First-principles data

compound & case & theory & remark & result \\
\hline
tetragonal rutile tin(IV) oxide & V_Sn-Sb_Sn complex, charge -2, spin 1/2, about C1 symmetry, nucleus: Sn with 6 O at 2.04 to 2.09 Å, 3.98 Å from the atom with the most spin & r2SCAN on HSE06 geometries & not fully relaxed; the isotropic part lacks core polarization & isotropic component of the tin-119 hyperfine tensor 31.3 MHz; axial component b of the tin-119 hyperfine tensor (A∥ = A_iso + 2b) -0.39 MHz \\
V_O near the a-Al₂O₃/1L-WSe₂ interface & 4.8 Å from interface 1 on the amorphous Al₂O₃ side, site bound to 3 Al, Fermi energy at the valence band edge of the WSe₂ monolayer, chemical potential from molecular O₂ & r2SCAN+rVV10 & one site in one model; includes a wider rearrangement of the stack; a lower structure may be missing; not checked against measurements & defect formation energy in charge state +2 5.26 eV \\